DFT results

[HSE06@PBE] InGaAsP (space group Cm), under biaxial strain of -2% in the (010) plane: calculated electronic band gap = 0.89 eV
[HSE06@PBE] Ge3Si3P4As2, sheet, +1% biaxial strain in its plane: calculated electronic band gap = 2.26 eV
[HSE06@PBE] GeSi5N8 (space group I-4), (001) plane strained biaxially by +1.6%, remaining dimensions unchanged: calculated electronic band gap = 4.79 eV
[rev-vdW-DF2] ZrPtP2Cl2 (space group Pm), +0.5% [100] uniaxial strain (remark: doubtful: the gap is so narrow that the bands may be crossed or inverted): calculated electronic band gap = 0.14 eV
[DFT-LDA] Zn4S3Se (space group P3m1), under biaxial strain of +1% in the (11-20) plane: calculated electronic band gap = 1.23 eV
[GGA-PBEsol] In2PI (space group P-6m2): calculated electronic band gap = 0.79 eV
[HSEsol] K2NiF4-type K2MnF4: calculated electronic band gap = 4.67 eV
[r²SCAN] InSn (space group P3m1): calculated electronic band gap = 0.00 eV [experiment: InSn (phase not stated): band gap = 0 eV (a metal, no gap)]
[HSE06@PBE] In2SiGeO7 (space group Cm): calculated electronic band gap = 4.24 eV
[PBE+D3(BJ)] Hf2ZrTiS8 (space group P2/m), -1% biaxial strain in the (001) plane: calculated electronic band gap = 0.31 eV
[HSE06@PBE] Y3AlO6 (space group R3), -3.6% uniaxial strain along [11-20]: calculated electronic band gap = 6.48 eV
[HSE03] Ag2PbSiO4 (space group P-3m1), 4 GPa: calculated electronic band gap = 0.00 eV
[DFT-LDA] Pb2OS (space group P-4m2), on the lattice of Sn2OS: calculated electronic band gap = 0.00 eV
[PW91] B-type Y2O3: calculated electronic band gap = 4.04 eV [experiment: Y2O3 (Ia-3): band gap = 5.6 eV (approximate value)]
[r²SCAN] MoPtNiAl3 (space group Amm2), -1.2% [100] uniaxial strain: calculated electronic band gap = 0.00 eV
[HSE06@PBE] BaSrHf2O6 (space group P4/mmm), P4/mmm ordered phase, 67% dissimilar pairs: calculated electronic band gap = 5.40 eV
[GGA-PBE] Pb2HfZrO6 (space group P4mm), -1% biaxial strain in the (100) plane: calculated electronic band gap = 2.14 eV
[HSE] Sn2SbTaO6 (space group Amm2): calculated electronic band gap = 1.94 eV
[GGA-PBE] NbO2, sheet, biaxially strained in plane by -0.5%: calculated electronic band gap = 0.00 eV
[HSE06@PBE] cubic perovskite RbPbCl3, 1 GPa: calculated electronic band gap = 2.42 eV
[LAK] AlBNSb (space group Cm): calculated electronic band gap = 0.00 eV
[revTPSS] TaNbC2 (space group P-3m1): calculated electronic band gap = 0.00 eV
[revTPSS] LiCu3Sn2 (space group P-3m1): calculated electronic band gap = 0.00 eV
[HSE06@PBE] Cs4BiTaF12 (space group P-3m1), -3% uniaxial strain along [1-100]: calculated electronic band gap = 4.58 eV
[HSE] C, sheet, +0.5% in-plane uniaxial strain perpendicular to the shortest lattice vector: calculated electronic band gap = 0.00 eV
[GGA-PBE] HfZrO4 (space group I41/a): calculated electronic band gap = 4.26 eV
[GGA-PBEsol] Na5Cl4Br (space group R-3m): calculated electronic band gap = 4.16 eV
[revTPSS] InGaAsSb (space group Pm): calculated electronic band gap = 0.00 eV
[HSE06@PBE] InGaO3 (space group R-3), +1% [1-100] uniaxial strain: calculated electronic band gap = 3.25 eV [experiment: unstrained InGaO3 (β-Ga2O3 type, C2/m): band gap = 3.3 eV (approximate)]
[r²SCAN] NbW3Se6Te2 (space group Pm): calculated electronic band gap = 0.00 eV
[GLLB-SC] K2SeBr6 (space group Fm-3m), +1% biaxial strain in the (001) plane, other dimensions held: calculated electronic band gap = 2.92 eV
[GGA-PBEsol] BaSrAs4O12 (space group P2/m): calculated electronic band gap = 3.36 eV